{"formula": "VN", "sg": "P-6m2", "case": "Ag migration by the interstitial mechanism", "xc": "optB86b-vdW on r2SCAN geometries", "remark": "not checked against measurements", "energy of the true interstitial above the lowest form, where it takes a host atom's site [eV]": 0.91}
{"formula": "divanadium nitride", "sg": "P-31m, trigonal", "case": "interstitial tantalum (Ta_i) diffusion", "xc": "PBEsol on r2SCAN geometries", "remark": "not checked against measurements", "energy of the true interstitial above the lowest form, where it takes a host atom's site [eV]": 1.05}
{"formula": "niobium carbide", "sg": "Fm-3m, cubic", "case": "interstitial antimony (Sb_i) diffusion", "xc": "r2SCAN meta-GGA", "remark": "not checked against measurements", "energy of the true interstitial above the lowest form, where it takes a host atom's site [eV]": 2.90}
{"formula": "TaB2", "sg": "P6/mmm", "case": "Ni migration by the interstitial mechanism", "xc": "optB86b-vdW on r2SCAN geometries", "remark": "not checked against measurements", "energy of the true interstitial above the lowest form, where it takes a host atom's site [eV]": 2.72}
{"formula": "molybdenum monocarbide", "sg": "P-6m2, hexagonal", "case": "interstitial tantalum (Ta_i) diffusion", "xc": "r2SCAN meta-GGA", "remark": "not checked against measurements", "energy of the true interstitial above the lowest form, where it takes a host atom's site [eV]": 1.26}
{"formula": "N6 Ta5", "sg": "P63/mcm, hexagonal", "case": "interstitial bismuth (Bi_i) diffusion", "xc": "RPBE on r2SCAN geometries", "remark": "not checked against measurements", "energy of the true interstitial above the lowest form, where it takes a host atom's site [eV]": 0.22}
{"formula": "TiC", "sg": "Fm-3m", "case": "Ta migration by the interstitial mechanism", "xc": "optB86b-vdW on r2SCAN geometries", "remark": "not checked against measurements", "energy of the true interstitial above the lowest form, where it takes a host atom's site [eV]": 2.80}
{"formula": "zirconium diboride", "sg": "P6/mmm, hexagonal", "case": "interstitial tin (Sn_i) diffusion", "xc": "optB86b-vdW on r2SCAN geometries", "remark": "not checked against measurements", "energy of the true interstitial above the lowest form, where it takes a host atom's site [eV]": 4.43}